According to HSE06, interstitial Cl in amorphous Ga-Zn-O with an Ga/Zn atomic ratio of 5/1 (at a site where it rests at charge -1 as a chloride ion, with Cl bonded to Zn at 2.26 Å, Ga at 2.49 Å, Zn at 2.76 Å, Fermi level at the conduction band minimum, against ½Cl2) (remark: a learned potential made the glass; not checked against measurements; one site in one model) has an energy required to form the defect in charge state -1 of -1.11 eV.

According to r²SCAN+rVV10//rev-vdW-DF2, MoO adsorbed on the Si-terminated (101̄1) surface of hexagonal MoSi₂ (remark: the same calculation in rev-vdW-DF2 missed its lab check) has a formation energy with Mo(s), H₂O(g) and H₂(g) as reference states of -0.37 eV.

According to r²SCAN+rVV10//rev-vdW-DF2, CH₃CCH₃* on Si-terminated TiSi₂(021) (C49 phase, cell with a < c < b) (remark: the same calculation in rev-vdW-DF2 missed its lab check) has a formation energy relative to CH₄(g) and H₂(g) of 2.36 eV.

According to r²SCAN+rVV10//rev-vdW-DF2, Al(acac) adsorbed on Ru(10-11) (acac: acetylacetonate) (remark: the same calculation in rev-vdW-DF2 missed its lab check) has a ΔE_form (ref. Al(s), CH₄(g), H₂O(g), H₂(g)) of 1.66 eV.